formula  system  functional  remark  result
O_i point defect near the interface of a-HfO2 on a-InGaZnO4  0.7 Å into the amorphous InGaZnO4 from interface 1, bonded to 1 In + 1 O at charge +1, bonded to 1 Ga + 1 In + 1 Zn at charge -2  HSE06  one site in one model; the glass itself may hold the carrier; includes a wider rearrangement of the stack; the defect moves or rebonds away from this site; not converged with the cell's size; its depth differs with its charge; this method missed its lab check  ε(0/-2) − E_VBM, a-InGaZnO4 2.36 eV; E_C − E_t (0/-2, a-InGaZnO4) 0.26 eV; ε(0/-2) − E_VBM, a-HfO2 2.10 eV; E_C − E_t (0/-2, a-HfO2) 3.45 eV
V_O with 2 added F near the a-Al2O3/a-InGaZnO4 interface  0.7 Å into the amorphous InGaZnO4 from interface 2  HSE06  one site in one model; a metastable level; involves a charge at which the stack's own anions bond to each other; this method missed its lab check  ε(+2/+1) − E_VBM, a-InGaZnO4 1.41 eV